Formula	Space group	Case	Method	Result
orthorhombic PtLa (100)	Cmcm	5.9 Å film	PBEsol	surface energy 1.26 J m⁻²
rhombohedral AuCo2Si4	R-3m	Ag dopant on an Au site (AgAu), 1 in 4	r2SCAN	electronic density of states near the Fermi level (within about 0.4 eV) 0.363 states/eV per atom